Computed values

We ran r²SCAN+rVV10 on a surface O atom (bonded to 3 Ir; level with the surface's top heavy atom; one of 4 alike) of p(2×2)-O/Ir(111) (0.25 ML, fcc hollow) and found that its distance from O to its nearest bonded Ir neighbour is 2.02 Å and its length of the longest oxygen–iridium bond is 2.03 Å.